Simulation summary

According to HISS, Zr3SiN in #63 has a density of states N(E) averaged over approximately EF ± 0.2 eV of 0.347 states/eV per atom. According to AM05+SOC, CrRuFe2 in P4/mmm (+0.8% uniaxial strain along [110]) (remark: doubtful) has a density of states N(E) averaged over approximately EF ± 0.2 eV of 1.186 states/eV per atom, a largest single-site spin moment (m_max) of 1.272 Bohr magnetons and a maximum absolute site-resolved orbital moment m_orb of 0.039 Bohr magnetons.